formula  method  shortest distance to an Ru atom at the transition state of the lowest-barrier hop [Å]  perpendicular height at the transition state for the most favourable hop, referenced to the clean surface's highest atom [Å]  q$_{Bader}$ at the saddle point of the easiest hop [e]  size of the adatom's Hirshfeld spin moment at the activated state of the easiest hop [Bohr magnetons]
chlorine adatom on ruthenium (10$\bar{1}$0)  PBEsol  2.37  1.55  -0.43  0.00